DFT results

## Zn3YP3 (P6_3/mmc), neutral vacant Zn site (Va(Zn)) (4-fold site), supercell size: 42 atoms
GAM results
remark: doubtful: the cells may differ in a second way, such as a distortion that only some of them made, so their differences needn't come from the stated change
calculated maximum bandgap in the neighbourhood of the Fermi energy: 0.550 eV